DFT results

BSb2Ti6 in P-62m, no. 189
functional: r2SCAN meta-GGA
ΔEf: -0.61 eV per atom

YInS2 in P63/mmc
functional: r2SCAN meta-GGA
remark: without LO-TO splitting
ω_max(Γ): 307 cm-1

Ni5Ta in Cmmm, no. 65
functional: rev-vdW-DF2
ΔEf: -0.25 eV per atom

AuFe4Nb in F-43m, no. 216
functional: r2SCAN meta-GGA
softest optical mode frequency at q = 0 (negative if unstable): 118.2 cm-1

K2ZnPbO4 in P2/m
functional: EV93
harmonic mean of the directional hole effective masses: 1.546 m0

Cd2Hg2S3Se in C2, no. 5
functional: DFT (PBEsol)
remark: without LO-TO splitting
ω_max(Γ): 278 cm-1

RhAsTe in P213
functional: DFT (PBEsol)
remark: without LO-TO splitting
ω_max(Γ): 248 cm-1

GaInSTe in P-3m1, no. 164
functional: rVV10
ΔEf: -0.38 eV per atom

AgMgNiSc in F-43m, no. 216
functional: HISS
remark: without LO-TO splitting
ω_max(Γ): 267 cm-1

Cd2MgSe4Zn in P3m1, no. 156
functional: r2SCAN meta-GGA
harmonic mean of the directional hole effective masses: 0.391 m0

Ge4MoTi6W in C2/m, no. 12
functional: r2SCAN meta-GGA
theoretical bandgap energy: 0.00 eV

AuCsSeTeZn in C2/m, no. 12
functional: r2SCAN meta-GGA
ΔEf: -0.80 eV per atom